When an In atom (with a share of the trapped electrons; neighbours O at 2.07, 2.16, 2.26, 2.37 and 2.39 Å; nearest metal In at 2.94 Å; 6.71 Å from the defect) at an O vacancy holding one H (charge -1; as H on metal; the missing O was bonded to 3 In and 1 Zn; nearest metals In at 1.8 Å, In at 2.3 Å, Zn at 2.7 Å, In at 3.7 Å and In at 3.8 Å) in amorphous In-Zn oxide (In:Zn = 2:1) is calculated with LAK on r²SCAN geometries (remark: such values missed their lab check, which had only other elements; a learned potential made the glass; it may ionize in a larger cell; metals trap two of the electrons, and in HSE06 such forms are almost never as stable as charge +1), the C_Q(¹¹⁵In) is 238 MHz and the η_Q is 0.48.

We ran LAK on r²SCAN geometries on an In atom (neighbours O at 2.06, 2.08, 2.09, 2.20 and 2.29 Å; nearest metal In at 3.00 Å; 2.47 Å from the defect) at an O vacancy (charge +2; the missing O was bonded to 4 In; nearest metals In at 2.5 Å, In at 2.5 Å, In at 2.5 Å, In at 2.7 Å and In at 3.5 Å) in amorphous In2O3 (remark: such values missed their lab check, which had only other elements; a learned potential made the glass) and found that its C_Q(¹¹⁵In) is 301 MHz and its η_Q is 0.16.

We ran HSE06 on r²SCAN geometries on an In atom (bonded to 4 O and 1 H; to 5 O without the defect; 1.89 Å from the defect) at two interstitial H from a split H2 (charge 0; as one H on metal and a hydroxyl; the metals nearest to either H are Zn at 1.9 Å, In at 1.9 Å, Ga at 2.4 Å, In at 2.5 Å and Zn at 3.2 Å) in low-density a-InGaZnO4 (ρ = 4.75 g/cm³) (remark: such values missed their lab check, which had only other elements; a learned potential made the glass) and found that its C_Q(¹¹⁵In) is 52 MHz.

We ran HSE06 on r²SCAN geometries on an In atom (bonded to 6 O at 2.04 to 2.48 Å) in amorphous In-Ga mixed oxide with a molar In-to-Ga ratio of 2:1 (quenched structure 8, no defects) (remark: such values missed their lab check, which had only other elements; a learned potential made the glass) and found that its C_Q(¹¹⁵In) is -196 MHz.

When an In atom (bonded to 5 O; 2.76 Å from the defect) at interstitial H (charge -1; as H on metal; nearest metals In at 1.8 Å, In at 2.1 Å, In at 2.8 Å, In at 2.9 Å and In at 3.5 Å) in amorphous In-Ga mixed oxide with a molar In-to-Ga ratio of 3:1 is calculated with DFT (r2SCAN) (remark: such values missed their lab check, which had only other elements; a learned potential made the glass; usually not the lowest form at this charge), the C_Q(¹¹⁵In) is -220 MHz and the η_Q is 0.59.

When an In atom (bonded to 5 O; 3.94 Å from the defect) at interstitial H (charge +1; as a hydroxyl; nearest metals Ga at 2.3 Å, Ga at 2.4 Å, In at 2.8 Å, Ga at 3.0 Å and Ga at 3.0 Å) in amorphous In-Ga mixed oxide with a molar In-to-Ga ratio of 1:2 is calculated with LAK on r²SCAN geometries (remark: such values missed their lab check, which had only other elements; a learned potential made the glass; the sign means little, as η is near 1), the C_Q(¹¹⁵In) is -260 MHz.

When an In atom (bonded to 6 O; 3.80 Å from the defect) at an O vacancy (charge +2; the missing O was bonded to 2 In and 1 Zn; nearest metals In at 2.4 Å, Zn at 2.5 Å, In at 2.6 Å, In at 3.3 Å and In at 3.6 Å) in a-In–Ga–Zn–O with cation ratio In:Ga:Zn = 10:1:1 is calculated with HSE06 on r²SCAN geometries (remark: such values missed their lab check, which had only other elements; a learned potential made the glass; the structure isn't a minimum in HSE06; includes a lasting rearrangement of the glass), the C_Q(¹¹⁵In) is 135 MHz.

We ran DFT (r2SCAN) on an In atom (bonded to 4 O; to 5 O without the defect; 2.24 Å from the defect) at an O vacancy (charge 0; the missing O was bonded to 2 In and 1 Ga; nearest metals In at 1.6 Å, Ga at 1.7 Å, In at 2.2 Å, In at 3.1 Å and Zn at 3.5 Å) in a-In–Ga–Zn–O with cation ratio In:Ga:Zn = 3:1:1 (remark: such values missed their lab check, which had only other elements; a learned potential made the glass) and found that its C_Q(¹¹⁵In) is 282 MHz and its η_Q is 0.59.